First-principles data

amorphous InGaZnO4 of low density (4.75 g/cm³), O atom (bonded to 2 In and 1 Zn; 3.50 Å from the defect) at an O vacancy holding two H (charge +2; as one H on metal and a hydroxyl; the missing O was bonded to 1 In and 3 Zn; nearest metals Zn at 1.9 Å, In at 1.9 Å, Zn at 2.0 Å, Zn at 3.1 Å and Zn at 3.2 Å); DFT (r2SCAN) (remark: such values missed their lab check; a learned potential made the glass); nuclear quadrupole coupling constant C_Q of ¹⁷O: -4.61 MHz; EFG asymmetry parameter η: 0.69